O'3-sodium nickel oxide in C2/m / Boltzmann equation in the hybrid HSE06 / off-diagonal share of the lattice thermal conductivity at 300 K in an HSE06 BTE calculation: 1.20 % / mode-averaged phonon linewidth normalized by frequency at 300 K with the HSE06 hybrid functional: 1.7 %
BiInTe2 in R-3m / Boltzmann equation in the hybrid HSE06 / off-diagonal share of the lattice thermal conductivity at 300 K in an HSE06 BTE calculation: 16.01 % / mode-averaged relative phonon linewidth ⟨Γ/ω⟩ (HSE06 + BTE, 300 K): 4.98 %